Calculated properties

formula  space group  system  functional  remark  lowest Γ-point phonon frequency excluding acoustic modes (imaginary reported as negative) [cm⁻¹]
Y<sub>2</sub>ZnSi  P4/mmm, no. 123  -  SevenNet-0 (machine-learned potential)  -  74.24
YCuS<sub>2</sub>  P3m1, no. 156  -  SevenNet-l3i5 (machine-learned potential)  -  81.77
Au<sub>7</sub>Pb  Fm-3m, no. 225  -  WC  -  49.75
RbCoO<sub>6</sub>Br  P312, no. 149  -  GGA-PBEsol  -  67.70
Ba2YNbO6  Fm-3m  +2.4% biaxial strain in the (001) plane  PET-OMAD-S (machine-learned potential)  -  -90.54
Cd<sub>3</sub>GeTe<sub>4</sub>  Pm-3m, no. 221  -  PET-OMat-S (machine-learned potential)  -  -96.68
Li2BaSnO4  I-42m  -  MACE-MPA-0 (machine-learned potential)  -  118.8
AgMn<sub>2</sub>SbTe<sub>4</sub>  I-42m, no. 121  -  GGA-PBEsol  not the ground state  32.59
Pb<sub>2</sub>Zn<sub>3</sub>SnS<sub>6</sub>  P3m1, no. 156  -  GGA-PBEsol  -  -56.09
NbMo<sub>2</sub>Pt<sub>2</sub>Si<sub>6</sub>  Cm, no. 8  -  PET-OMat-S (machine-learned potential)  -  65.03
C<sub>2</sub>H<sub>6</sub>O<sub>6</sub>  P2<sub>1</sub>/c, no. 14  at 6 gigapascals  r²SCAN+D3(BJ)  -  58.47
CdSnMg<sub>2</sub>Te<sub>4</sub>  I-4, no. 82  -  PET-MAD-S 1.6 (machine-learned potential)  -  37.04
Ta<sub>7</sub>Ge  Pm-3, no. 200  -  HSE06  -  91.46
Cr<sub>2</sub>Fe  Cmcm, no. 63  -  PET-OMat-S (machine-learned potential)  -  157.2
K2TiWN4  I-4  -  MACE-MPA-0 (machine-learned potential)  -  59.49
FePd<sub>5</sub>  P4/mmm, no. 123  -  EAM (force field)  -  71.69